## Al₄P₃N (space group Pm3̄m)
vdW-DF3-opt2 results
remark: doubtful: the cell and its end members may not have kept one structure
energy of mixing from AlN and AlP in the Fm-3m structure: 378.4 meV/atom